Calculated properties

Crystal & Symmetry & System & Theory & Remark & Result \\
\hline
bcc Fe(110) slab & No. 229 & 5.9 Å thick film & LDA & - & density of states within about 0.2 eV of the Fermi level 1.572 states/eV per atom; spin polarisation near the Fermi level 21.56 %; largest spin moment on one atom 2.164 μB; magnetocrystalline anisotropy (positive for an easy axis) 0.208 meV/atom; magnetocrystalline anisotropy per area of the film (positive for an easy axis) 1.866 mJ/m²; orbital moment of the most magnetic element 0.046 μB \\
B1 Pd6 Y2 & No. 166 & - & mBEEF & - & density of states within about 0.2 eV of the Fermi level 0.389 states/eV per atom \\
Zr2Ta3Ge4 & P21/c & (010) surface, 3.5 Å film & HSE06 & - & density of states within about 0.2 eV of the Fermi level 0.691 states/eV per atom \\
Rh2 V1(100) slab & No. 62 & 10.3 Å thick film & v2-sregTM & - & density of states within about 0.2 eV of the Fermi level 1.006 states/eV per atom \\
In2 La6 Sb1 & - & slab cut parallel to the (10-10) plane, ~8 Å thick, indexed on the ordered crystal's axes, outermost In replaced by Zn & r2SCAN & - & density of states within about 0.2 eV of the Fermi level 1.409 states/eV per atom \\
LaPtAl & Pnma & (001) surface, 15.6 Å film & HSE06 & - & density of states within about 0.2 eV of the Fermi level 0.563 states/eV per atom \\
Al1 Si1 Y1(110) slab & No. 109 & 4.3 Å thick film & r2SCAN & - & density of states within about 0.2 eV of the Fermi level 0.337 states/eV per atom \\
CeCoSb2 & P4/nmm & - & r2SCAN & - & density of states within about 0.2 eV of the Fermi level 1.200 states/eV per atom; spin polarisation near the Fermi level 43.49 %; largest spin moment on one atom 1.339 μB \\
Mg1 Sc1 Zr1 & No. 129 & - & PBEsol & - & density of states within about 0.2 eV of the Fermi level 0.851 states/eV per atom; shear modulus (Hill average) 32.24 GPa; Young's modulus (Hill average) 81.90 GPa; elastic constant C11 115.8 GPa; elastic constant C12 20.05 GPa; elastic constant C13 44.92 GPa \\
Ca2 Pd3 Sc1 & No. 123 & - & BEEF-vdW & - & density of states within about 0.2 eV of the Fermi level 0.587 states/eV per atom \\
RhPd4 & R-3m & - & PBEsol & - & density of states within about 0.2 eV of the Fermi level 1.932 states/eV per atom; shear modulus (Hill average) 72.28 GPa; Young's modulus (Hill average) 195.5 GPa; elastic constant C11 333.1 GPa; elastic constant C12 175.3 GPa; elastic constant C13 154.1 GPa \\
In1 Sn3(0001) slab & No. 194 & 5.5 Å thick film & r2SCAN & doubtful & density of states within about 0.2 eV of the Fermi level 0.427 states/eV per atom \\
Cu1 Ga1 N1 Sr1(100) slab & No. 129 & 3.7 Å thick film & r2SCAN & doubtful & density of states within about 0.2 eV of the Fermi level 0.285 states/eV per atom \\
Au4 Cu1 Ga1(010) slab & No. 65 & 21.7 Å thick film & r2SCAN & doubtful & density of states within about 0.2 eV of the Fermi level 0.250 states/eV per atom \\
ScTiIrNi & F-43m & (110) surface, 4.4 Å film & r2SCAN & - & density of states within about 0.2 eV of the Fermi level 0.931 states/eV per atom \\
Ag3 Pt1 & - & slab cut parallel to the (010) plane, approx. thickness: 8 Å, orientation: {110} (parent cubic basis), substitution: Au for outermost Ag & HSE06 & - & density of states within about 0.2 eV of the Fermi level 0.201 states/eV per atom \\
Au1 Nb4(001) slab & No. 12 & 16.2 Å thick film & HSE06 & - & density of states within about 0.2 eV of the Fermi level 0.726 states/eV per atom \\
Ti2RhS4 & C2/m & (001) surface, 10.4 Å film & r2SCAN & - & density of states within about 0.2 eV of the Fermi level 0.523 states/eV per atom \\
Co6 Fe1 Ni2 & No. 71 & - & PBEsol & - & density of states within about 0.2 eV of the Fermi level 1.126 states/eV per atom; spin polarisation near the Fermi level -69.75 %; shear modulus (Hill average) 104.4 GPa; Young's modulus (Hill average) 272.7 GPa; largest spin moment on one atom 2.464 μB; Poisson's ratio (Hill average) 0.306 \\
Al1 Ti2(10-10) slab & No. 194 & 15.6 Å thick film & HSE06 & - & density of states within about 0.2 eV of the Fermi level 0.777 states/eV per atom \\
Mo1 Ru6 & - & slab cut parallel to the (001) plane, roughly 12 Å in thickness, corresponding to a {210} face of the cubic parent & HSE06 & - & density of states within about 0.2 eV of the Fermi level 0.808 states/eV per atom \\
Ag1 F5 K1 & No. 12 & - & HSE06 & - & density of states within about 0.2 eV of the Fermi level 0.059 states/eV per atom \\
Cu1 Sc2 Y1(110) slab & No. 63 & 4.2 Å thick film & HSE06 & - & density of states within about 0.2 eV of the Fermi level 1.238 states/eV per atom \\
Ni2 Rh1 Ru1 & No. 119 & - & HSE12s & - & density of states within about 0.2 eV of the Fermi level 0.710 states/eV per atom; mean Fermi velocity 4.684 10⁵ m/s \\